DFT results

With r2SCAN, we obtain for the (211) surface of Ca2Rh3Ge5 (Ibam) a work function of 3.97 eV. With PBEsol, we obtain for ScHf₂Sb (scandium hafnium antimonide) (#63) a formation energy of -0.57 eV/atom.